In experiments on Ni on ZnO, the Schottky barrier for electrons is 0.613 eV (MBE film on sapphire, I-V). According to r2SCAN+rVV10 with HSE06 band edges, Ni(111) bonded to ZnO(11−20) has a Φ_Bn of 0.21 eV.